DFT results

r2SCAN-L run on hexagonal BaPdAs (space group P-6m2, No. 187) finished: N(E) within ~0.2 eV of E_F = 0.672 states/eV per atom, mean Fermi velocity ⟨v_F⟩ = 4.151 10⁵ m/s
HSE06 run on cubic Rb2NaCaF6 (space group Fm-3m, No. 225), external pressure of 6 GPa (remark: doubtful: a missing or small moment may come from starting with too little spin, or none) finished: N(E) within ~0.2 eV of E_F = 1.241 states/eV per atom
rev-vdW-DF2 run on Hf3S (space group R-3c) finished: N(E) within ~0.2 eV of E_F = 0.676 states/eV per atom
optB88-vdW run on La2Ru4ZnGe3 (space group P-4m2) finished: N(E) within ~0.2 eV of E_F = 0.473 states/eV per atom